compound & symmetry & method & average distance d$_{avg}$ from Pb to the 4 nearest atoms [Å] \\
\hline
CuPbGeAs$_{3}$ & P1, no. 1 & r2SCAN & 2.743 \\